First-principles data

When the cyclic adsorbate cyclo[CH2CH2CH2CHCH2CH2CHCH] on an Ir(111) slab is calculated with optB88-vdW//rev-vdW-DF2 (remark: the same calculation in rev-vdW-DF2 missed its lab check), the formation energy (against CH4(g) and H2(g)) is 5.71 eV.